Computed values

Nb on Ti's site in pre-perovskite PbTiO3 (I4/m) (in the growth that favours it most) was studied in r²SCAN with HSE06 band edges (remark: further charges may be stable), where its energy of defect formation with the Fermi level at the gap centre equals -0.36 eV.
Si on Al's site in Ca2Al2Sn2O9 (Pbcn) (in the growth that favours it most) was studied in r²SCAN with HSE06 band edges (remark: further charges may be stable), where its energy of defect formation with the Fermi level at the gap centre equals -0.89 eV.
Within r²SCAN with HSE06 band edges, the Cl<sub>O</sub> defect in ferroelectric lithium niobate (in the growth that favours it most) (remark: further charges may be stable) is found to have an energy of defect formation with the Fermi level at the gap centre of 0.33 eV.
The Pr<sub>Ba</sub> defect in double perovskite barium magnesium tungstate (in the growth that favours it most) was studied in r²SCAN with HSE06 band edges (remark: further charges may be stable), where its energy of defect formation with the Fermi level at the gap centre equals -0.91 eV.
Within r²SCAN with HSE06 band edges, the Cl<sub>O</sub> defect in Ba<sub>2</sub>ZnO<sub>3</sub> (C2/c) (site 8f at 0.18 0.33 0.87, in the growth that favours it most) (remark: further charges may be stable) is found to have an energy of defect formation with the Fermi level at the gap centre of 1.09 eV.
Within r²SCAN with HSE06 band edges, the Al<sub>Ti</sub> defect in sillenite-type Bi<sub>12</sub>TiO<sub>20</sub> (in the growth that favours it most) is found to have an energy of defect formation with the Fermi level at the gap centre of 0.27 eV.
Within r²SCAN with HSE06 band edges, the V<sub>N</sub> defect in Ca<sub>2</sub>NbN<sub>3</sub> (C2/c) (site 8f at 0.14 0.44 0.06, in the growth that favours it most) (remark: further charges may be stable) is found to have an energy of defect formation with the Fermi level at the gap centre of -0.30 eV.
The La<sub>Ba</sub> defect in Ba<sub>6</sub>Sc<sub>2</sub>Al<sub>4</sub>O<sub>15</sub> (P2/c) (site 4g at 0.5 0.25 0.58, in the growth that favours it most) was studied in r²SCAN with HSE06 band edges, where its energy of defect formation with the Fermi level at the gap centre equals -1.11 eV.